## Ti3FeIr2 (101) surface (P4/mmm, tetragonal), 14.0 Å thick film
BLYP results
remark: doubtful: it includes the strain energy of another functional's geometry
γ_surf: 2.12 J m-2

## Ba3Al2Sn2 (100) surface (Immm, orthorhombic), 9.1 Å thick film
HSE06 hybrid DFT results
remark: doubtful: it includes the strain energy of another functional's geometry
γ_surf: 0.75 J m-2

## Mg6MnGa2 (10-10) surface (P-62m, hexagonal), 6.9 Å thick film
MS1 results
remark: not the ground state; doubtful: it includes the strain energy of another functional's geometry
γ_surf: 0.76 J m-2

## La2TaN3O (100) surface (Immm, orthorhombic), 4.0 Å thick film
HSE06 hybrid DFT results
γ_surf: 0.98 J m-2

## ThP2S6 (P42/m), (100) surface, 13.9 Å film
HISS results
remark: doubtful: it includes the strain energy of another functional's geometry
γ_surf: 0.37 J m-2

## WMnNi2 (100) surface (I4/mmm, tetragonal), 7.1 Å thick film
r2SCAN meta-GGA results
remark: doubtful: it includes the strain energy of another functional's geometry
γ_surf: 2.47 J m-2

## Mg2AgAlS4 (I-42m), (100) surface, 14.2 Å film
vdW-DF3-opt2 results
remark: doubtful: it includes the strain energy of another functional's geometry
γ_surf: 1.00 J m-2

## BaMgPF (100) surface (P4/nmm, tetragonal), 8.6 Å thick film
r²SCAN+D4+SOC results
remark: doubtful: it includes the strain energy of another functional's geometry
γ_surf: 0.91 J m-2

## Sc5As4Se (110) surface (I4/m, tetragonal), 18.1 Å thick film
HSE06 hybrid DFT results
remark: doubtful: it includes the strain energy of another functional's geometry
γ_surf: 1.20 J m-2

## SrCo2Ga5 (100) surface (Immm, orthorhombic), 4.0 Å thick film
r²SCAN+rVV10 results
γ_surf: 1.33 J m-2

## LiLuTe2 (11-20) surface (R-3m, rhombohedral), 6.3 Å thick film
HSE06 hybrid DFT results
γ_surf: 0.71 J m-2

## Nb2CoAl3 (10-10) surface (P63/mmc, hexagonal), 13.3 Å thick film
HSE06 hybrid DFT results
remark: doubtful: it includes the strain energy of another functional's geometry
γ_surf: 2.08 J m-2

## Hf3Ge2 (101) surface (P4/mbm, tetragonal), 8.1 Å thick film
SevenNet-l3i5 (machine-learned potential) results
γ_surf: 1.72 J m-2

## SrLa2 (10-10) surface (P-3m1, trigonal), 6.6 Å thick film
HSE12s results
remark: doubtful: it includes the strain energy of another functional's geometry
γ_surf: 0.63 J m-2

## WAs2 (010) surface (C2/m, monoclinic), 8.2 Å thick film
DFT-LDA results
remark: doubtful: it includes the strain energy of another functional's geometry
γ_surf: 1.76 J m-2

## Y3PtAl3Si2 (10-10) surface (P-62m, hexagonal), 5.9 Å thick film
GGA-PBEsol results
γ_surf: 1.41 J m-2

## LaIrGa3 (100) surface (I4mm, tetragonal), 4.3 Å thick film
GGA-PBEsol results
γ_surf: 1.26 J m-2

## SrPdMnGe2 (100) surface (I-4m2, tetragonal), 8.5 Å thick film
rev-vdW-DF2 results
remark: doubtful: it includes the strain energy of another functional's geometry
γ_surf: 1.27 J m-2

## Fe2Co2Ni (100) surface (I4mm, tetragonal), 6.1 Å thick film
CHGNet 0.3.0 (machine-learned potential) results
γ_surf: 1.67 J m-2

## SiS2 (Pna21), (100) surface, 11.7 Å film
r2SCAN meta-GGA results
γ_surf: 0.71 J m-2

## LaMnTiGe2 (100) surface (I-4m2, tetragonal), 8.1 Å thick film
GGA-PBEsol results
remark: doubtful
γ_surf: 1.75 J m-2

## HfO2 (001) surface (C2/m, monoclinic), 8.1 Å thick film
WC results
remark: doubtful: it includes the strain energy of another functional's geometry
γ_surf: 1.44 J m-2

## Au3Ag2Sn3 (11-20) surface (P63/mcm, hexagonal), 8.2 Å thick film
HSE06 hybrid DFT results
remark: doubtful: it includes the strain energy of another functional's geometry
γ_surf: 0.53 J m-2

## Nb2Ti3C5 (C2/m), (100) surface, 13.3 Å film
GGA-PBEsol results
γ_surf: 3.99 J m-2

## Ti2CrRh (110) surface (P4/mmm, tetragonal), 6.4 Å thick film
r2SCAN meta-GGA results
γ_surf: 2.12 J m-2

## Zn2ZrF8 (001) surface (C2/m, monoclinic), 8.5 Å thick film
r2SCAN meta-GGA results
γ_surf: 0.18 J m-2

## AuCu3Sn2Bi2 (11-20) surface (P3m1, trigonal), 4.3 Å thick film
GGA-PBEsol results
γ_surf: 0.70 J m-2

## CoCu2 (11-20) surface (P-6m2, hexagonal), 6.2 Å thick film
HSE06 hybrid DFT results
remark: doubtful: it includes the strain energy of another functional's geometry
γ_surf: 1.53 J m-2

## Pt2Ag3 (101) surface (I4/mmm, tetragonal), 5.5 Å thick film
r²SCAN+SOC results
remark: doubtful: it includes the strain energy of another functional's geometry
γ_surf: 1.42 J m-2

## LiMgH3 (11-20) surface (R-3, rhombohedral), 7.4 Å thick film
HSE06 hybrid DFT results
γ_surf: 0.58 J m-2

## LiCl2 (100) surface (P-1, triclinic), 7.0 Å thick film
BLYP+D3 results
remark: doubtful: it includes the strain energy of another functional's geometry
γ_surf: 0.22 J m-2

## pyrite-type GeN2 (001) surface, 9.4 Å thick film
N12 results
γ_surf: 1.65 J m-2